Computed values

hybrid DFT (HSE06) run on Cu2LiPS4 (Pmn21, orthorhombic) finished: formation enthalpy = -0.6 eV atom⁻¹
DFT (r2SCAN) run on SnLa3N (R-3m, rhombohedral) finished: shear modulus = 34 GPa, Young's modulus E = 86 GPa